DFT results

formula  symmetry  case  functional  remark  ionization potential [eV]
As₄Sr₃(010) surface  Fdd2  t_film = 4.4 Å  HSE06@PBE  -  3.8
BPS₄(100) surface  I4̄  t_film = 5.3 Å  r2SCAN  -  6.1
BiS₂(001) surface  C2/m  t_film = 13.2 Å  PW91  -  5.1
BiSbTe₃  Cm  free-standing 2D crystal, 1L  PBEsol+D3  -  5.0
GeSi(112̄0) surface  P3̄m1  slab thickness 9.9 Å, H-passivated  HSEsol  -  5.0
A-type Lu₂O₃(0001) surface  P3̄m1  t_film = 11.5 Å  r2SCAN  -  7.0
HfZrSe4  C2/m  sheet, 1 layer  rev-vdW-DF2  -  5.7
tetragonal BiIO  P4/nmm  free-standing 2D crystal, 1L  PBE+D3  -  6.3
BN  -  free-standing 2D crystal  PBEsol  -  5.9
AlGa₃N₂P₂(010) surface  Cm  t_film = 8.8 Å  r²SCAN+D3(BJ)  -  5.6
tetragonal HfO₂(100) surface  -  t_film = 8.9 Å  PBE0@PBE  -  6.7
CdI₄Mg  C2/m  free-standing 2D crystal, 1L  r²SCAN+D4  -  6.6
HgS₂Zn(112̄0) surface  P3m1  t_film = 7.9 Å  LDA  -  5.9
InN₅Sc₂Y₂(110) surface  I4/mmm  t_film = 9.5 Å  LDA  -  3.8
Pb₂SSe(112̄0) surface  R3̄m  t_film = 4.2 Å  PBE  -  4.8
In₂PSb(112̄0) surface  P3m1  t_film = 4.4 Å  PBE  -  5.2
Ge₄Si(001) surface  C2/m  slab thickness 5.5 Å, H-passivated  HSE06@PBE  -  5.6
AuGaTe₂(112̄0) surface  R3m  t_film = 9.1 Å  PBE  -  5.1
Sr2ZrTiO6  I4/m  (100) surface, 5.6 Å film  PBE  -  5.4
bct C(101) surface  I4/mmm  slab thickness 10.8 Å, H-passivated  r²SCAN+D4  -  3.0
Sr2HfZrO6  I4/m  (100) surface, 11.6 Å film  PBE  -  6.0
TlGaPAs  P3m1  (11-20) surface, 6.1 Å film  PBE  -  5.1
As₂Ga₃Sb(100) surface  I4̄m2  t_film = 4.1 Å  PBE+D3(BJ)  -  4.8
ThOSe  P4/nmm  (100) surface, 10.0 Å film  r²SCAN+rVV10  -  4.5
Bi₂GeTe₄  -  free-standing 2D crystal  PBE  -  5.2
InAlNSb  P3m1  (11-20) surface, 3.9 Å film  PBE  -  5.1
AlN₂Sc(112̄0) surface  R3̄m  t_film = 6.1 Å  BLYP  -  3.4
Sb₂SeTe₂  R3m  free-standing 2D crystal, 2-layer-thick film  PBE+D3(BJ)  doubtful  5.3
Bi₂SeTe₂  R3̄m  free-standing 2D crystal, 1L  PBE0@PBE  -  6.0
BC2N  P2221  (110) surface, 12.8 Å film  PBEsol  -  5.5
CuPt-ordered As₂GaIn(112̄0) surface  -  t_film = 8.3 Å  r2SCAN  -  5.2
tetragonal AgGaS₂(110) surface  -  t_film = 6.0 Å  PBE  -  6.0